| Crystal | Symmetry | Case | Method | Result |
|---|---|---|---|---|
| Ge₅Si₃ | P3m1 | (0001) plane strained biaxially by +1% | PBE | average volume per atom 22.7 A^3/atom |
| TiNbO4 | Pca21 | - | MACE-MPA-0 (machine-learned potential) | enthalpy of formation -2.90 eV atom⁻¹ |
| chalcopyrite magnesium silicon nitride | - | [001] axis strained uniaxially by -0.5% | MACE-MPA-0+D3(BJ) (machine-learned potential) | average volume per atom 10.5 A^3/atom |
| CdMnS2 | C2/m | +1% biaxial strain in the (001) plane | PET-OMat-S (machine-learned potential) | energy relative to the unstrained structure 1.544 meV/atom; direction-averaged in-plane stress σip (positive for tension) 1.290 GPa |